First-principles data

crystal & symmetry & system & theory & remark & result \\
\hline
Mg2ZnAs2 & P3m1 & - & DFT (LDA) & - & theoretical smallest direct gap 0.539 eV \\
Sb$_{2}$O$_{2}$S & P2$_{1}$/m & - & rVV10 & - & electron effective mass 0.51 m_e \\
Y2AsTe & R3m & - & DFT-r2SCAN & - & formation energy -1.73 eV/atom \\
ZnGa$_{2}$SiAs$_{3}$P & Cm & - & HISS & - & highest zone-centre vibration of the computed cell 471.9 cm⁻¹; energy of mixing from ZnGa2SiAs4 and ZnGa2SiP4 in the I-42m structure 4.107 meV/atom \\
SrMgS$_{2}$O$_{8}$ & P$\bar{3}$m1 & - & DFT-r2SCAN & - & theoretical band gap 6.56 eV \\
MgWO4 & C2/c & - & rVV10 & - & lowest optical phonon at the zone centre (negative if imaginary) 76.87 cm⁻¹ \\
ruthenium titanium silicide (Ru$_{5}$TiSi$_{4}$) & P4/mmm & - & TM & - & density of states within about 0.2 eV of the Fermi level 0.220 states/eV per atom \\
B$_{6}$P$_{2}$AsSb$_{3}$ & P3m1 & (10$\bar{1}$0) in-plane biaxial strain of -0.8% & HISS & - & theoretical smallest direct gap 1.517 eV; energy relative to the unstrained cell 2.194 meV/atom; mean in-plane stress, positive in tension -3.010 GPa \\
silver bismuth sulfide (AgBi$_{3}$S$_{6}$) & P$\bar{1}$ & uniaxial [010] strain of +0.8% & PET-OMat-S (machine-learned potential) & - & volume 25.4 Å³/atom \\
W-Rh compound WRh$_{5}$ & P$\bar{6}$2m & - & DFT-HSE06 & - & volume 13.7 Å³/atom \\
barium strontium niobium oxide (BaSrNb$_{4}$O$_{12}$) & P2/m & - & DFT-PBEsol & - & volume 13.4 Å³/atom \\
In$_{2}$GeSTe$_{2}$ & P3m1 & - & PET-OMat-S (machine-learned potential) & - & lowest optical phonon at the zone centre (negative if imaginary) 47.71 cm⁻¹ \\
CdZn5S4Se2 & P3m1 & - & Stillinger-Weber (force field) & - & elastic constant C44 30.83 GPa; Poisson's ratio (Hill average) 0.317; longitudinal speed of sound in a polycrystal 5.197 km/s; transverse speed of sound in a polycrystal 2.693 km/s; elastic Debye temperature 322.2 K \\
Ti2TaMo3 & Cmmm & - & OFR2 & - & density of states within about 0.2 eV of the Fermi level 1.499 states/eV per atom \\
MoWAl4 & Cmmm & - & rev-vdW-DF2 & - & volume 15.4 Å³/atom \\
Br$_{2}$ICl & C2/m & (001) in-plane biaxial strain of +3%, no out-of-plane cell relaxation & r2SCAN+D3(BJ) & doubtful: it relaxed to a cell whose proportions differ from the given one's by over 8% & lowest optical phonon at the zone centre (negative if imaginary) 23.41 cm⁻¹ \\